First-principles data

LAK gives Cs2SnCl4IBr (space group I4mm, #107) an energy relative to the composition-weighted average of Cs2SnCl4Br2 and Cs2SnCl4I2 in their I4/mmm forms of 4.704 meV/atom.